Compound; Case; Functional; Remark; BE(Ir 4f7/2) relative to the Fermi edge with single-line experimental calibration [eV]; Ir 4f7/2 CLS relative to the substrate component [eV]
clean Ir(111); "surface Ir atom (bonded to H and 9 Ir; 0.1 Å above the adsorbate-free surface's top heavy atom) beside the adsorbed product of the step Pt(MeCp)Me3 → C9H15Pt* + H* (Pt(MeCp)Me3 dissociates at a C-H bond of the ring's methyl), 0.98 nm⁻² coverage"; PBEsol ΔSCF on r2SCAN+rVV10 geometries; "its lab check passed, but had no case like this; the product may have lower forms"; 60.56; -0.25